Q: What does hybrid DFT (HSE06) give for a C dangling bond (backed by three Si) near the interface of SiO2 on the polar faces of 4H-SiC (model 4) (0.9 Å into the 4H-SiC from interface 2, the C face, (000-1), of 4H-SiC against SiO2) (remark: one site in one model; one charge is only metastable; this method failed its lab check)?
A: The defect level (+1/0) above EV of 4H-SiC is -0.22 eV.

Task: estimate the DFT (r2SCAN) result for a free-standing 1.05 nm diameter [100] nanowire of Al3Hf (I4/mmm) (D022 structure, 20 atoms per repeat, as Al15Hf5) (remark: not checked against measurements; partly reconstructed from the ideal cut).
Answer: E − E_bulk per atom at 0 K 0.779 eV per atom and excess energy per unit nominal surface area at 0 K 1.93 J/m²

Q: What does rev-vdW-DF2 give for an ordered monolayer of the alcohol C10H5F17O (R-OH → RO* + H*, R = 1H,1H,2H,2H-perfluorodecyl, H* on a surface anion) on clean hexagonal La₂O₃(0001) (2.99 molecules/nm², 2 per cell) (remark: this kind of calculation missed its lab check; such changes were mostly too negative; includes a rearrangement of the surface)?
A: The work function change upon coating (vacuum level shift, no band bending) is -0.48 eV.

Task: estimate the rev-vdW-DF2 result for the band of the antisymmetric N-C stretch of CH3 bonded to N (mixed with the rock of CH3 bonded to N; 3 modes per cell) at the reacting site before the step O-Mo(NMe2)3* → O-MoH(NMe2)2* + MeN=CH2 (earlier: Mo(NMe2)4 binds at O-H and loses NMe2 as HNMe2) on (101) surface of α-cristobalite SiO₂ with 4.9 Q³ silanols/nm² (simulation cell of 1.6 nm²).
Answer: d_avg of the bonds involved in the stretching mode 1.464 Å